{"compound": "monoclinic HfO2", "system": "silicon incorporated on the hafnium sublattice neighboring lutetium incorporated on the hafnium sublattice, charge -1, atom: O with 1 Si at 1.63 Å, 1 Hf at 2.04 Å and 1 Lu at 2.25 Å, 1.6 Å from the defect", "method": "HSE06 ΔSCF on r2SCAN geometries", "remark": "such values missed their lab check", "O 1s core-level shift relative to the same site in the perfect crystal [eV]": 0.64, "ΔE_B(O 1s) relative to the perfect-crystal O site average [eV]": 0.38}
{"compound": "third intermediate in the aqueous cleavage of the Si-N bond of Si(NH2)2F-N(SiH3)2 (a cluster model of silicon nitride) by HO2⁻ (keeping its O-O bond)", "system": "3 further explicit waters, etchant at 1 mol/L, associative path; at this point: adduct", "method": "ωB97M-V/SMD//B3LYP-D4", "Si(central)–N(leaving) Wiberg index": 0.58, "net atomic charge of the silicon centre from intrinsic atomic orbitals [e]": 1.78, "partial charge on the leaving nitrogen from intrinsic atomic orbital analysis [e]": -1.32}
{"compound": "gas-phase silylation Ni(EtCp)2 + SiH4 → Ni(EtCp)(SiH3) + EtCpH", "system": "EtCpH: 1-ethylcyclopentadiene", "method": "PW6B95-D3(BJ)//ωB97X-D3(BJ)", "remark": "not checked against measurements", "Δ‡H at 298 K (triplet PES, referenced to separated reactants) [kJ mol⁻¹]": 156.2}
{"compound": "distorted form of the adsorbate-free c-TaN(100) surface", "system": "O atom (bonded to C and Al, and to Ta of the surface) of intact adsorbed AlMe2(OiPr), coverage 0.65 per nm²", "method": "r2SCAN on r2SCAN+rVV10 geometries", "remark": "the thin slab distorts; the surface is metastable, as it has a lower form", "ground-state q_Bader(O) [e]": -1.35, "Bader charge on O in the core-hole state, including the charge of the hole [e]": -0.80, "number of electrons gained by the adsorbate on core-hole formation from Bader analysis, which overestimates the charge transfer": 0.32}